Crystal	Case	Method	Remark	Result
wurtzite GaP	copper on the gallium site (CuGa), 1-in-18 replacement	DFT (r2SCAN)	doubtful	substitution energy 2.0 eV
RhCo	(110) film, about 9 Å thick ({100} on the underlying cubic axes), with Ni for the outermost Co	DFT (r2SCAN)	doubtful	density of states within about 0.2 eV of the Fermi level 1.099 states/eV per atom